Q: What does r2SCAN+D3(BJ) give for a sheet of In8Te2Se3S3 (Cm) (1 layer)?
A: The cleavage energy is 0.26 J/m².

Q: What does DFT (PBEsol) give for a slab cut parallel to the (11-20) plane of Ba1 O6 Rh1 Te1 (about 8 Å thick (on the ordered crystal's own axes), with Se for the outermost O)?
A: The mean distance to the nearest neighbour is 2.067 Å, the height between the outermost atoms is 8.705 Å and the distance from a replaced site to the nearest atom of the rest of the film is 2.299 Å.

Task: estimate the HSE06 hybrid DFT result for a substitutional lead impurity at the platinum site (PbPt) in Al3 Ni1 Pt1 Ru1 (P4mm) (1 in 4).
Answer: substitution energy 5.04 eV

Q: What does vdW-DF2 give for a substitutional copper impurity at the silver site (CuAg) in B11 TiAg (1 in 16)?
A: The substitution energy is 0.05 eV.